Formula & Case & Theory & Remark & H(298 K) − ΣH(free reactants, 298 K) [kJ/mol] \\
\hline
reactant complex (RC) of MoOF₄ + HOSiH₂OSiH₂OH → Mo(OSiH₂OSiH₂OH)(OH)F₄ (gas phase) & singlet; path: proton relay through the neighboring OH; second reactant: a molecular model of a pair of neighbouring silanols; surface modeled: silica & PBE0-D3(BJ)//ωB97X-D3(BJ) & not checked against measurements & -71.9 \\
product complex of the gas-phase ligand exchange ZnCl2 + Zn(C2H5)2 → Zn(C2H5)Cl + Zn(C2H5)Cl & 2S+1 = 1 & PW6B95-D3(BJ)//ωB97X-D3(BJ) & not checked against measurements & -116.8 \\
the reactant complex of the gas-phase protolysis Zn(CH3)2 + N2H4 → Zn(NH2NH)(CH3) + CH4 & singlet & PBE0-D3(BJ)//ωB97X-D3(BJ) & not checked against measurements & -36.7 \\
pre-reaction complex for the gas-phase abstraction reaction SiH(CH₃)₃ + O → SiH(CH₂)(CH₃)₂ + OH & in the S = 1 spin state & PBE0-D3(BJ)//ωB97X-D3(BJ) & not checked against measurements & -9.3 \\
reactant complex of the gas-phase reaction CH3CH2SH + Si(OH)3(Si(OH)3) → SiH(OH)3 + Si(OH)3(SCH2CH3) & singlet; second reactant: a molecular model of an oxygen vacancy, which is an Si-Si bond; surface modeled: silica & PBE0-D3(BJ)//ωB97X-D3(BJ) & not checked against measurements & -29.4 \\
post-reaction complex of the ligand exchange TaBr₅ + AlH₃ → TaHBr₄ + AlH₂Br in the gas phase & 2S+1 = 1 & ωB97M-V//ωB97X-D3(BJ) & not checked against measurements & -167.8 \\
IrCl(CO)₂···NH₃ precursor complex on the gas-phase oxidative-addition pathway to IrH(NH₂)Cl(CO)₂ & 2S+1 = 1 & PW6B95-D3(BJ)//ωB97X-D3(BJ) & not checked against measurements & -155.5 \\
the reactant complex of the gas-phase protolysis WCl5 + N2H4 → W(NH2NH)Cl4 + HCl & doublet & PBE0-D3(BJ)//ωB97X-D3(BJ) & not checked against measurements; strong spin-orbit coupling is left out & -126.9 \\